First-principles data

- amorphous InGaZnO₄ generated with a cooling rate of 3 K/ps, In atom (bonded to 4 O; 3.23 Å from the defect) at interstitial H (charge -1; as H on metal; nearest metals Zn at 1.8 Å, Zn at 2.0 Å, Ga at 2.0 Å, Ga at 2.8 Å and Zn at 3.1 Å): r2SCAN (remark: not checked against measurements; a learned potential made the glass; usually not the lowest form at this charge; without the cell's charged background, about 0.2 eV higher per unit of positive charge; with the core hole its sign may differ) initial-state In 1s core-level binding energy shift relative to the In average in the defect-free film 0.43 eV, ΔEB(In 1s, initial state) with respect to the same site in the defect-free cell 0.00 eV